First-principles data

formula	theory	remark	thermochemical reaction threshold ΔE(0 K) [eV]
gas-phase dissociative ionization e⁻ + P(NEtMe)2(OH) → P(NEtMe)(OH)⁺ + NEtMe + 2 e⁻	B2GP-PLYP-D3(BJ)//ωB97X-D3(BJ)	not checked against measurements	8.80